We ran r2SCAN on YWO4 [Cmmm] (-3% biaxial strain in the (001) plane) and found that its lattice constant a is 6.596 Å, its lattice constant b is 6.733 Å, its lattice constant c is 3.373 Å, its density is 7.465 g/cm³, its mean distance to the nearest neighbour is 1.982 Å and its shortest distance from O to its first shell of neighbours is 1.863 Å.
We ran r2SCAN on TiPdZn$_2$ [F$\bar{4}$3m, no. 216] and found that its lattice constant a is 6.143 Å, its density is 8.169 g/cm³ and its mean distance to the nearest neighbour is 2.660 Å.